First-principles data

Q: What does DFT-HSE06 give for Mo2WAl (P4/mmm)?
A: The elastic constant C33 is 435.4 GPa, the elastic constant C44 is 101.0 GPa, the Poisson's ratio (Voigt–Reuss–Hill average) is 0.322, the longitudinal sound velocity vl (polycrystalline) is 5.932 km s⁻¹, the polycrystalline transverse sound velocity is 3.043 km s⁻¹ and the θD from elastic constants is 408.6 K.

Q: What does DFT-PBEsol give for tetragonal MoW4Ta3 (P4/mmm)?
A: The elastic constant C33 is 456.7 GPa, the elastic constant C44 is 101.0 GPa, the Poisson's ratio (Voigt–Reuss–Hill average) is 0.321, the longitudinal sound velocity vl (polycrystalline) is 4.909 km s⁻¹, the polycrystalline transverse sound velocity is 2.519 km s⁻¹ and the θD from elastic constants is 331.6 K.